C30H30Dy2N2O16 in P-1 by r2SCAN+rVV10 -> conduction-band density-of-states effective mass 12 m_e, effective DOS N_c (T = 300 K) 9.9e+20 per cm³, CB1–CB2 separation 0.07 eV, hole effective mass m_h* 15 m_e, density-of-states mass m_d* for holes 11 m_e, N_v at 300 K 9.1e+20 per cm³